First-principles data

SrCo2As2 (strontium cobalt arsenide) [I4/mmm, no. 139], (101) surface, 7.4 Å thick layer by GGA-PBEsol -> density of states within about 0.2 eV of the Fermi level 0.562 states/eV per atom, largest spin moment on one atom 0.000 μB
FePdSi4 (iron palladium silicide) [R-3m, no. 166], (11-20) surface, 7.5 Å thick layer by LDA -> density of states within about 0.2 eV of the Fermi level 0.554 states/eV per atom
FeNiB2 (iron nickel boride) [Pmn2_1, no. 31] by LDA (remark: doubtful) -> density of states within about 0.2 eV of the Fermi level 0.325 states/eV per atom
HfZrSi2 (hafnium zirconium silicide) [P2_1/c, no. 14], (100) surface, 12.2 Å thick layer by revPBE -> density of states within about 0.2 eV of the Fermi level 0.469 states/eV per atom